Calculations on a neutral Mo-on-Zr antisite (8-fold site) in Zr3MoRh2 (P4/mmm) (24-atom cell, from the pure elements) with PET-OMat-S (machine-learned potential) yield a defect formation energy of 2.62 eV. With r2SCAN, we obtain for a neutral Ru vacancy (site 3 of 5) in Ru5Rh (C2/m) (36-atom cell, Rh-rich) a defect formation energy of 2.45 eV. With PBEsol, we obtain for a neutral Zr-on-Mo antisite (site 1 of 3) in Zr2TiMo3N6 (P312) (36-atom cell, from the pure elements) a defect formation energy of -1.75 eV. With HSE06, we obtain for a neutral Ga-on-Sc antisite defect (Ga_Sc) in YScGa (P4/nmm) (24-atom supercell, elemental reference states) (remark: doubtful: it includes the strain energy of another functional's geometry) a defect formation energy of -0.26 eV. Calculations on a neutral Ga-on-Sc antisite defect (Ga_Sc) in MgScCu2Ga2 (P-3m1) (36-atom supercell, elemental reference states) with r2SCAN+rVV10 yield a defect formation energy of 2.34 eV. With HSE06, we obtain for neutral interstitial Cl (Cl_i) in CsRbK2Cl4 (P2/m) (32-atom supercell, elemental reference states) (remark: doubtful: it includes the strain energy of another functional's geometry) a defect formation energy of 1.28 eV. Calculations on a neutral In-on-Au antisite defect (In_Au) in Au4In (C2/m) (supercell of 30 atoms, under gold-rich conditions) with r2SCAN+D3(BJ)-ATM yield a defect formation energy of 0.44 eV. Calculations on a neutral Zn-on-Au antisite defect (Zn_Au) in Ba4Rh2AuZn (P-6m2) (32-atom supercell, elemental reference states) with PBEsol yield a defect formation energy of 0.05 eV. Calculations on neutral interstitial Sc (Sc_i) in Y2Sc3InN6 (Pmm2) (24-atom supercell, elemental reference states) with SevenNet-0 (machine-learned potential) yield a defect formation energy of 3.39 eV. With BLYP, we obtain for a neutral S vacancy (site 1 of 6) in Cd4Hg3S6Se (R3m) (42-atom cell, from the pure elements) (remark: doubtful: it includes the strain energy of another functional's geometry) a defect formation energy of 1.85 eV. With HSE06, we obtain for a neutral vacancy on the Cu sublattice (V_Cu) (site 3 of 3) in Sr2Cu4AsSb3 (P-4m2) (30-atom supercell, elemental reference states) (remark: doubtful: it includes the strain energy of another functional's geometry) a defect formation energy of 0.57 eV. Calculations on a neutral Nb-on-Rh antisite defect (Nb_Rh) in NbRhSi (Pnma) (24-atom supercell, elemental reference states) with r2SCAN+SOC (remark: doubtful: it includes the strain energy of another functional's geometry) yield a defect formation energy of 2.17 eV. With MACE-MPA-0 (machine-learned potential), we obtain for a neutral vacancy on the Ca sublattice (V_Ca) in Ca3NTe (Pm-3m) (40-atom supercell, elemental reference states) a defect formation energy of -0.05 eV. Calculations on neutral interstitial H (H_i) in Y3PtZn2 (P-3m1) (36-atom supercell, elemental reference states) with r2SCAN yield a defect formation energy of -0.16 eV. Calculations on neutral interstitial N (N_i) in Y2MnNi4P3 (P-4m2) (40-atom supercell, elemental reference states) with HSE06 (remark: doubtful: it includes the strain energy of another functional's geometry) yield a defect formation energy of 0.66 eV. Calculations on a neutral vacancy on the Pd sublattice (V_Pd) in MnPt4PdAs (P4/mmm) (28-atom supercell, elemental reference states) with r2SCAN-L (remark: doubtful: it includes the strain energy of another functional's geometry) yield a defect formation energy of 1.20 eV.